Computed values

When interstitial B in YZr2N3 (space group I4/mmm) is calculated with r2SCAN, the binding energy of one added B atom is -3.41 eV, the volume that one added B atom takes up is 14.9 Å³ and the change of the cell's net moment with one B atom added is 0.00 μB.